Computed values

Within PBEsol+D3(BJ), rock-salt InSe (space group Fm-3m) is found to have a V/N of 23.6 Å^3/atom. SmAuSi (space group P4/nmm) was studied in MACE-MPA-0 (machine-learned potential) (remark: without LO-TO splitting), where its maximum zone-center phonon frequency (no LO-TO splitting) equals 244 1/cm. Pd5Hg (space group P3m1) (under biaxial strain of +1% in the (11-20) plane, other dimensions fixed) was studied in PBE (remark: doubtful), where its electronic density of states near the Fermi level (within about 0.4 eV) equals 1.261 states/eV per atom. ordered Ga0.5Al0.5Sb (space group Pmc21) was studied in PET-OMAD-S (machine-learned potential), where its Voigt–Reuss–Hill shear modulus equals 26.53 GPa, its modulus of elasticity (Hill average) equals 67.37 GPa, its Poisson's ratio νH in the Hill approximation equals 0.270, its empirical-model Hv equals 4.006 GPa, its polycrystalline longitudinal sound velocity equals 4.143 km/s and its polycrystalline transverse sound velocity equals 2.327 km/s. Experimentally, Ga0.5Al0.5Sb (alloy, F-43m) has a Knoop hardness of 335 kgf/mm², or 3.29 GPa (polycrystal). InGaAl2O6 (space group R3) (+1.2% biaxial strain in the (0001) plane) was studied in PBE0@PBE, where its calculated bandgap equals 5.18 eV. Rb6Cl5Br (space group Cmmm) was studied in PBE (remark: doubtful), where its hole conductivity effective mass (directional harmonic mean) equals 1.460 mₑ. Within LDA, ordered Ga0.5Al1.5BN3 (space group P3m1) is found to have a hole conductivity effective mass (directional harmonic mean) of 0.714 mₑ. CoNi2Fe (space group I-4m2) was studied in PBEsol, where its volumetric mass density equals 9.119 g/cc, its mean nearest-neighbour distance equals 2.454 angstrom, its a equals 3.511 angstrom, its unit-cell edge length c equals 6.858 angstrom and its average distance from the Fe site to its 12 nearest neighbors equals 2.464 angstrom.